DFT results

We ran PBE+D3(BJ) on Ga4TeSeS2 in P3m1 and found that its hole mass (harmonic mean over directions) is 0.246 m_e, its shear modulus (Hill average) is 19.91 GPa, its Young's modulus (Hill average) is 49.53 GPa, its elastic constant C11 is 92.84 GPa and its elastic constant C12 is 24.36 GPa.

We ran WC on Cd4HgZnS6 in Cm and found that its hole mass (harmonic mean over directions) is 0.221 m_e.

We ran DFT-PBEsol on Pb2ZrHfO6 in Pmm2 (+2% biaxial strain in the (001) plane, other dimensions held) (remark: doubtful) and found that its hole mass (harmonic mean over directions) is 0.625 m_e.

When NaLiGa2Se4 in C2221, No. 20 (under uniaxial strain of +1% in the [010] direction) is calculated with DFT-PBEsol, the hole mass (harmonic mean over directions) is 0.728 m_e, the energy relative to the unstrained cell is 0.145 meV/atom and the uniaxial stress, positive in tension is 0.184 GPa.

We ran DFT-PBE on HfZrF8 in P2, No. 3 (remark: doubtful) and found that its hole mass (harmonic mean over directions) is 2.931 m_e.

When Mg4CdZnAs4 in Pm, No. 6 ((100) biaxial strain, ε_∥ = -1.5%, ε_⊥ = 0) is calculated with DFT-PBEsol, the hole mass (harmonic mean over directions) is 0.287 m_e, the energy relative to the unstrained cell is 4.239 meV/atom and the mean in-plane stress, positive in tension is -2.160 GPa.

We ran DFT-PBE on ZrSiC2 in P63mc (-1.2% biaxial strain in the (0001) plane) and found that its hole mass (harmonic mean over directions) is 0.619 m_e.

We ran DFT-PBEsol on RbH8ScN4 in P4/n, No. 85 (with the lattice vectors of RbH8AlN4) and found that its hole mass (harmonic mean over directions) is 3.760 m_e.

We ran PBE+U on SrPbHf2O6 in P4/mmm, No. 123 (remark: doubtful) and found that its hole mass (harmonic mean over directions) is 1.614 m_e.

When ScInN2 in P-3m1 is calculated with rSCAN, the hole mass (harmonic mean over directions) is 0.439 m_e.

When Mg2CdWO6 in Imm2, No. 44 is calculated with DFT-PBEsol (remark: doubtful), the hole mass (harmonic mean over directions) is 1.179 m_e.

When InGa3Se2S2 in P3m1, No. 156 (under an applied pressure of 2 GPa) is calculated with optB86b-vdW, the hole mass (harmonic mean over directions) is 0.254 m_e.